Calculated properties

We ran optB88-vdW on Hf2WSi2Ge (Cmmm, orthorhombic) and found that its calculated E_g is 0.00 eV.
We ran GGA-PBEsol on Na2UO4 (Pbam) (+3% shear strain between [010] and [100]) and found that its m_h* (harmonic average over directions) is 3.474 m₀, its E_strained − E_unstrained is 1.076 meV/atom and its tangential stress is 0.825 GPa.
We ran mBEEF on UCo2Si2 (Fmmm, orthorhombic) and found that its net magnetization is 0.16 μB/atom.
When Y3ScO6 (R-3, rhombohedral) (uniaxial [0001] strain of +4.5%, laterally clamped) is calculated with TPSSh, the calculated E_g is 5.36 eV.